crystal  case  method  remark  result
bare Al(111)  ordered monolayer of the amine C10H6F17N (R-NH2 → RNH2*, R = 1H,1H,2H,2H-perfluorodecyl), 2.9 molecules per nm², 1 per cell  rev-vdW-DF2  this kind of calculation missed its lab check; such changes were mostly too negative; a thicker slab binds a little more weakly  overlayer-induced change in work function ΔW -1.21 eV
clean monoclinic ZrO2(001)  ordered monolayer of the amine C8H19N (R-NH2 → RNH2*, R = octyl), 2.48 molecules per square nanometre, with 2 in the computational cell  r²SCAN+rVV10 on rev-vdW-DF2 geometries  this kind of calculation missed its lab check; such changes were mostly too negative; the surface may rebuild to a lower form; includes a rearrangement of the surface  ΔΦ (vacuum level shift, no band bending) -1.60 eV
bare tetragonal SrTiO3(001), TiO2-ended  ordered monolayer of the amine C12H27N (R-NH2 → RNH2*, R = dodecyl), 4.95 molecules per square nanometre, with 3 in the computational cell  BEEF-vdW on rev-vdW-DF2 geometries  this kind of calculation missed its lab check; such changes were mostly too negative  ΔΦ (vacuum level shift, no band bending) -2.88 eV
adsorbate-free Cu(100) surface  ordered monolayer of the phosphonic acid C6H2F5O3P (R-PO(OH)2 → RPO3H* + ½ H2, R = pentafluorophenyl), 3.94 molecules per square nanometre, with 2 in the computational cell  rev-vdW-DF2  this kind of calculation missed its lab check; such changes were mostly too negative  overlayer-induced change in work function ΔW -0.07 eV